Simulation summary

r2SCAN run on CdGeN2 (Pna21) finished: cell volume per atom = 13 Å^3/atom
r2SCAN+rVV10 with HSE06 band edges run on tetragonal hafnium oxide (001) deposited on tetragonal lanthanum oxyfluoride (001) finished: VBM of HfO2 relative to LaOF = -1.10 eV, CBM of HfO2 relative to LaOF = -1.19 eV
HSE06 + SOC run on Zn0.1875Cd0.8125Se/Zn0.375Cd0.25Mg0.375Se on ZnTe(001) finished: CBM of Zn0.375Cd0.25Mg0.375Se relative to Zn0.1875Cd0.8125Se = 0.545 eV, VBM of Zn0.1875Cd0.8125Se relative to Zn0.375Cd0.25Mg0.375Se = 0.171 eV, theoretical bandgap of Zn0.1875Cd0.8125Se = 1.46 eV, theoretical bandgap of Zn0.375Cd0.25Mg0.375Se = 2.17 eV
r2SCAN+rVV10 run on orthorhombic tungsten ditelluride (001) on top of cubic beryllium selenide (111)B, coincidence cell 4 finished: shortest interfacial contact distance = 2.53 Å, interface dipole potential = -1.13 eV
r2SCAN+rVV10 with HSE06 band edges run on hexagonal boron nitride (0001) deposited on rhombohedral MgPdF6(0001) finished: VBM of BN relative to MgPdF6 = 3.31 eV, CBM of BN relative to MgPdF6 = 4.59 eV
r2SCAN run on Sr5Si3/SiGe(100) finished: interfacial energy per unit area (γ_int) = -0.186 J m-2
r2SCAN+rVV10 run on hexagonal Ta2GaC(0001) on top of tetragonal copper gallium sulfide (101) (remark: this method failed a lab check: work of separation) finished: ideal work of separation (W_sep) = 2.84 J m-2
r2SCAN run on Rh2Si (Pnma, #62) finished: crystallographic density Dx = 9.86 g/cm3, E_hull (compound itself excluded from the hull) = -33 meV/atom, cohesive energy = 5.93 eV per atom, DOS at EF = 0.75 per eV per atom [measured: density 9.9 g/cm³ (α-Co2Si type)]
r2SCAN+rVV10 run on cubic gold(100) on top of tetragonal Cu2ZnGeTe4(001) (remark: this method failed a lab check: work of separation) finished: ideal work of separation (W_sep) = 1.33 J m-2
r2SCAN+rVV10 run on Pt(111) on YF3(111) (β-YF3 structure) finished: interfacial spacing d = 2.12 Å
r2SCAN+rVV10 with HSE06 band edges run on Pnma SrTa2O6(001) on I-42d CuInS2(110) finished: VBM of SrTa2O6 relative to CuInS2 = -3.30 eV, CBM of SrTa2O6 relative to CuInS2 = 0.317 eV
r2SCAN+rVV10 with HSE06 band edges run on trigonal silica(01-11) deposited on cubic ruthenium monosilicide (110) finished: VBM of SiO2 relative to RuSi = -4.03 eV, CBM of SiO2 relative to RuSi = 3.14 eV